Calculations on Y<sub>3</sub>Rh<sub>2</sub>NiIn<sub>3</sub> [P-62m] with r2SCAN+rVV10 (remark: doubtful: it includes the strain energy of another functional's geometry) yield a formation energy from the elements of -0.77 eV/atom.
With r2SCAN+SOC, we obtain for LaPtGa<sub>2</sub> [Cmcm] (remark: doubtful: it includes the strain energy of another functional's geometry) a formation energy from the elements of -1.01 eV/atom.
With rVV10, we obtain for DySBr [Pmmn] a formation energy from the elements of -2.15 eV/atom.
With r2SCAN meta-GGA, we obtain for SrIrIn<sub>2</sub>Ga<sub>2</sub> [Pmma] a formation energy from the elements of -0.55 eV/atom.
Calculations on Hf3Zr3In8 [Amm2] with PET-MAD-S 1.6 (machine-learned potential) yield a formation energy from the elements of -0.19 eV/atom.
With DFT-LDA, we obtain for a two-dimensional (2D) nanosheet of Bi<sub>2</sub>STeI<sub>2</sub> [Pm] (1L nanosheet) (remark: doubtful: it includes the strain energy of another functional's geometry) a formation energy from the elements of -0.48 eV/atom.
With optB86b-vdW, we obtain for a two-dimensional (2D) nanosheet of Sb<sub>3</sub>Se<sub>4</sub> [R-3m] (1L nanosheet) (remark: doubtful: it includes the strain energy of another functional's geometry) a formation energy from the elements of -0.14 eV/atom.
With DFT-LDA, we obtain for V<sub>2</sub>MoRu<sub>3</sub> [P4/mmm] (remark: doubtful: it includes the strain energy of another functional's geometry) a formation energy from the elements of -0.12 eV/atom.